Relaxed structures from a DFT study of the aqueous cleavage of the Si-N bond of Si(OH)3-NHSi(NH2)3 (a cluster model of silicon nitride) by H3PO4; 3 further explicit waters

They can include metastable forms and fragments. Learned potentials proposed many of the starting structures.

The reactants' complex (19 H, 4 N, 10 O, 1 P and 2 Si atoms, singlet), relaxed in B3LYP-D4 in a continuum of water:
36
pbc="F F F"
N 2.383 -2.919 1.266
Si 1.148 -1.793 1.015
N 0.845 -1.591 -0.787
N -0.404 -2.319 1.559
N 1.617 -0.28 1.63
Si 0.963 1.312 1.651
O -0.632 1.327 1.98
O 1.253 2.081 0.23
O 1.796 2.029 2.872
O -2.432 1.283 0.012
P -2.647 -0.116 -0.512
O -2.725 -1.147 0.695
O -4.144 -0.126 -1.083
O -1.668 -0.616 -1.543
O 2.212 0.619 -1.957
O -0.259 1.121 -3.16
O -0.809 3.055 -1.167
H 2.194 -3.919 1.248
H 3.356 -2.717 1.042
H 1.5 -0.899 -1.225
H -0.117 -1.241 -1.027
H -0.52 -2.295 2.575
H -0.686 -3.249 1.238
H 2.513 -0.335 2.121
H -1.31 1.337 1.25
H 0.508 2.534 -0.252
H 1.722 2.989 2.974
H 0.964 -2.477 -1.294
H -1.832 -1.515 1.001
H -4.398 -0.956 -1.522
H 1.412 0.792 -2.508
H 2.041 1.166 -1.159
H -0.418 1.956 -2.674
H -0.79 0.469 -2.643
H -1.121 3.967 -1.071
H -1.513 2.472 -0.775

The products' complex (19 H, 4 N, 10 O, 1 P and 2 Si atoms, singlet), relaxed in B3LYP-D4 in a continuum of water:
36
pbc="F F F"
N 0.314 -4.485 0.233
Si 0.34 -2.87 -0.285
N 1.911 -2.28 -0.122
N -0.903 -2.079 0.806
N -0.221 -2.371 -1.845
Si 0.084 1.364 -1.34
O 0.784 2.733 -1.859
O -1.504 1.554 -0.981
O 0.238 0.255 -2.504
O 2.517 0.808 1.89
P 0.957 1.039 1.592
O 0.86 0.807 0.016
O 0.226 -0.056 2.299
O 0.577 2.464 1.905
O -1.941 3.146 1.12
O 1.37 4.394 0.165
O -2.957 -0.772 -0.649
H -0.56 -4.957 0.458
H 1.007 -5.145 -0.114
H 2.5 -2.563 0.657
H 2.161 -1.355 -0.465
H -1.314 -2.738 1.476
H -1.699 -1.633 0.289
H 0.279 -2.796 -2.629
H -1.954 4.087 0.886
H -1.745 2.179 -0.239
H 0.057 -0.704 -2.262
H 1.036 3.411 -1.172
H 2.318 4.575 0.255
H -0.466 -1.31 1.384
H 3.096 1.511 1.551
H -1.047 2.988 1.515
H 1.156 3.753 0.889
H -1.223 -2.476 -2.019
H -3.742 -0.576 -0.117
H -2.514 0.099 -0.783

An intermediate (19 H, 4 N, 10 O, 1 P and 2 Si atoms, singlet), relaxed in B3LYP-D4 in a continuum of water:
36
pbc="F F F"
N -0.247 1.548 3.583
Si 0.169 0.786 2.127
N 1.728 -0.204 2.433
N 0.615 2.001 1.005
N -1.024 -0.35 1.737
Si -1.193 -1.384 0.347
O -2.681 -2.045 0.972
O -0.402 -2.863 0.209
O -1.916 -0.761 -1.072
O 2.735 -1.441 0.005
P 1.707 -0.911 -0.935
O 2.231 0.459 -1.54
O 1.477 -1.9 -2.143
O 0.36 -0.583 -0.276
O 0.432 1.617 -3.076
O -0.583 -0.986 -3.453
O -1.357 2.011 -1.116
H -0.775 1.07 4.308
H 0.299 2.319 3.962
H 2.481 0.39 2.804
H 1.561 -0.932 3.138
H 0.752 2.939 1.383
H 1.326 1.804 0.301
H -1.792 -0.41 2.404
H -3.095 -2.728 0.426
H -0.926 -3.605 0.543
H -2.871 -0.918 -1.105
H 2.122 -0.69 1.596
H 1.585 0.932 -2.154
H 0.694 -1.62 -2.731
H -0.252 1.896 -2.404
H 0.653 2.404 -3.596
H -1.159 -0.926 -2.651
H -0.271 -0.064 -3.574
H -1.634 1.067 -1.114
H -0.748 2.079 -0.341

An intermediate (19 H, 4 N, 10 O, 1 P and 2 Si atoms, singlet), relaxed in B3LYP-D4 in a continuum of water:
36
pbc="F F F"
N -2.325 -1.783 3.507
Si -1.241 -0.944 2.536
N 0.139 -0.473 3.347
N -2.247 0.452 1.889
N -0.713 -1.637 0.989
Si 0.594 -0.622 -0.297
O -0.472 0.663 -0.171
O 0.2 -1.864 -1.334
O 1.724 -0.852 0.884
O 1.877 1.591 -3.481
P 1.992 1.627 -1.887
O 1.662 0.148 -1.442
O 0.93 2.542 -1.309
O 3.424 1.954 -1.561
O -0.503 0.761 -4.321
O -2.314 0.503 -2.27
O 4.172 0.298 0.454
H -2.008 -2.509 4.147
H -3.312 -1.883 3.277
H 0.155 -0.16 4.314
H 1.018 -0.358 2.843
H -3.185 0.181 1.563
H -1.727 0.838 1.067
H -1.524 -1.879 0.407
H -0.074 1.506 -0.548
H 0.625 -1.78 -2.201
H 2.611 -0.444 0.716
H 0.974 1.291 -3.802
H -2.901 1.273 -2.237
H -2.379 1.204 2.578
H -1.16 0.665 -3.585
H -0.427 -0.125 -4.708
H -1.76 0.569 -1.461
H -0.242 -2.534 1.156
H 4.447 0.836 1.211
H 3.969 0.95 -0.269
